HSE06-D3(BJ)//r2SCAN+rVV10 with a CCSD(T) cluster correction gives the etch step (*O)SiF3 + Cl2(g) → *OCl + SiClF3(g) (Cl2 breaking the last Si-O back bond; once the site has reacted with 1 HF) on amorphous SiO2 with 4.1 OH per nm² (at the Si that starts bonded to F at 1.56, F at 1.57, F at 1.58 and O at 1.59 Å, whose 1.59 Å bond breaks, 1.45 nm² cell) (remark: r2SCAN+rVV10 missed its lab check on barriers; a lower path may exist; one patch of a glass that a learned potential made; one site of one small amorphous model; the surface is metastable, as it has a lower form) an activation barrier (from the adsorbed state) of 3.98 eV, a transition-state energy (relative to the separated reactants) of 3.66 eV, a reverse barrier (from the adsorbed products) of 2.45 eV and an overall barrier (largest rise from any state to a later one, desorption included) of 3.98 eV.
HSE06-D3(BJ)//r2SCAN+rVV10 with a ωB97M-V cluster correction gives the etch step (*Ge)SiHCl2 + HCl(g) → *GeH + SiHCl3(g) (HCl breaking the last Si-Ge back bond) on Ge(111) with a monolayer of H (one on each outermost Ge atom) (lateral cell size: 1.25 nm²) (remark: r2SCAN+rVV10 missed its lab check on barriers) an activation barrier (from the adsorbed state) of 1.76 eV, a transition-state energy (relative to the separated reactants) of 1.55 eV, a reverse barrier (from the adsorbed products) of 2.27 eV and an overall barrier (largest rise from any state to a later one, desorption included) of 1.76 eV.